According to transition-state theory on HSE06-D3(BJ)//r2SCAN+rVV10, the reaction SiH2* → Si* + H2(g) (elimination from an adsorbed fragment; the group's H leaves with one of its own H atoms) bridging the two atoms of one dimer (Si and Si) on otherwise clean Si(001)-(2×1) surface (2.36 nm² surface cell) (remark: not checked against measurements; a higher saddle may lie on the way) has a base-10 logarithm of the barrier-crossing rate constant in s⁻¹ at 400 °C of 1.7, a base-10 logarithm of the barrier-crossing rate constant in s⁻¹ at 600 °C of 4.7, a base-10 logarithm of the barrier-crossing rate constant in s⁻¹ at 800 °C of 6.6 and a base-10 logarithm of the barrier-crossing rate constant in s⁻¹ at 1000 °C of 7.9.